At the LAK level, FeSbAs (space group Pmn2$_{1}$) (under biaxial strain of +1% in the (001) plane) shows a theoretical band gap of 0.4 eV.

At the LDA level, PdTaNbSe$_{6}$ (space group Cm) (under biaxial strain of +0.75% in the (001) plane) shows a theoretical band gap of 0.0 eV.

At the PBEsol level, ZrPb$_{2}$O$_{6}$ (space group C222) (at 1.5 GPa) shows a theoretical band gap of 1.8 eV.

At the GW (G0W0@PBEsol) level, InGa$_{2}$BN$_{4}$ (space group P3m1) (at 12 GPa) shows a theoretical band gap of 2.0 eV.

At the PBEsol level, ZnTiNiO$_{4}$ (space group Imma) shows a theoretical band gap of 0.5 eV.

At the PBEsol level, Zn$_{2}$SeTe (space group P3m1) shows a theoretical band gap of 0.4 eV. Experiment gives ZnSe0.5Te0.5 (alloy, F-43m) a band gap of 2.3 eV.

According to HSE06@PBE, a two-dimensional (2D) nanosheet of WSe$_{2}$ has a theoretical band gap of 2.1 eV.

At the RPBE level, Ga$_{3}$PAsSb (space group Imm2) shows a theoretical band gap of 0.2 eV.